Calculated properties

Q: What does r2SCAN (VASP, relaxed) give for sample 3 of the Si0.5Ge0.5/amorphous Ti0.50(Si,Ge)0.50 junction with Sb in place of Si at site 1 of plane 2 (coordination shell: 4 Si)?
A: The segregation energy ΔE_seg vs. bulk is -1.01 eV, the ΔΦBn is -0.194 eV and the change in volume relative to the undoped structure is 11.6 Å^3.

Q: What does a tunnelling model on r2SCAN (VASP, relaxed) give for silicon contacted by amorphous Pt0.50Si0.50 (sample 2) with Sb in place of Si at site 4 of plane 2 (4 neighboring Si atoms)?
A: The log₁₀[ρc/(Ω cm²)] is -9.17.